crystal  space group  method  magnetization M [μB/atom]
KVF4  Pnma  r²SCAN+U  0.0
Ce2Co3Ga  #166  PBE  0.0